Within r²SCAN+rVV10, Zn_4/MgO(100) (clean surface) (lowest heaped or upright form) is found to have a minimum Zn-Zn interatomic distance in the cluster of 2.53 Å, a d_min to surface O of 2.06 Å, a sum of the Bader charges of the cluster atoms of -0.11 e, a sum of the Hirshfeld spin moments of the cluster atoms of 0.0 Bohr magnetons and a cluster–support adhesion energy, E_adh (gas-phase cluster fixed in the adsorbed geometry as reference, positive for binding) of 1.03 eV.
a 3-atom Zn cluster on bare RuO2(110) (lowest heaped or upright form) was studied in DFT-PBEsol (remark: the slab's magnetism may be an artefact; the heaped form may be barely stable, or a saddle), where its minimum Zn-Zn interatomic distance in the cluster equals 2.37 Å, its d_min to surface O equals 1.91 Å, its sum of the Bader charges of the cluster atoms equals 1.03 e, its sum of the Hirshfeld spin moments of the cluster atoms equals 0.0 Bohr magnetons and its cluster–support adhesion energy, E_adh (gas-phase cluster fixed in the adsorbed geometry as reference, positive for binding) equals 2.00 eV.